Simulation summary

compound	space group	case	functional	remark	result
amorphous InGaZnO4	-	In atom (with a share of the trapped electrons; neighbours O at 2.10, 2.17 and 2.22 Å; nearest metal Ga at 2.57 Å; 5.11 Å from the defect) at an O vacancy holding one H (charge -1; as H on metal; the missing O was bonded to 1 In, 1 Ga and 2 Zn; nearest metals Zn at 1.9 Å, Zn at 2.1 Å, In at 2.7 Å, Ga at 2.7 Å and Zn at 3.1 Å)	HSE06 ΔSCF on r2SCAN geometries	not checked against measurements; a learned potential made the glass; metals trap two of the electrons, and in HSE06 such forms are almost never as stable as charge +1; without the cell's charged background, about 0.2 eV higher per unit of positive charge	core-level In 3d binding-energy shift (relative to its element's mean in the defect-free film) -0.56 eV
Li5Ni3N3	P-62m	(11-20) top surface, current in that plane and perpendicular to [0001], single crystal with fully diffuse surfaces	r2SCAN + a Boltzmann size-effect model	not checked against measurements; its bulk resistivity comes from a calculation that missed its lab check	thin-film resistivity at 295 K (5 nm thick) 135 μΩ cm; thin-film resistivity at 295 K (10 nm thick) 93.0 μΩ cm; thin-film resistivity at 295 K (20 nm thick) 70.2 μΩ cm